DFT results

## HgZnO2 in #166
ensemble Monte Carlo (on r²SCAN's valleys corrected by HSE06) results
remark: with imaginary phonons left out
fall of the electrons' velocity between the field of its maximum and twice that field at 600 K: 17 %
maximum drift velocity of electrons at 600 K: 1.013 10⁷ cm/s
field at which electrons reach 90% of their maximum velocity at 600 K: 130 kV/cm
electron mobility along the field by Monte Carlo at 600 K: 85 cm²/(V s)
mean energy of electrons at 100 kV/cm and 600 K: 0.122 eV
mean velocity of electrons over their first 50 nm at 100 kV/cm and 600 K: 0.73 10⁷ cm/s

## SrP3 in C2/m
ensemble Monte Carlo (on r²SCAN's valleys corrected by HSE06) results
fall of the electrons' velocity between the field of its maximum and twice that field at 600 K: 9 %
maximum drift velocity of electrons at 600 K: 0.618 10⁷ cm/s
field at which electrons reach 90% of their maximum velocity at 600 K: 90 kV/cm
electron mobility along the field by Monte Carlo at 600 K: 100 cm²/(V s)
mean energy of electrons at 100 kV/cm and 600 K: 0.205 eV
mean velocity of electrons over their first 50 nm at 100 kV/cm and 600 K: 0.63 10⁷ cm/s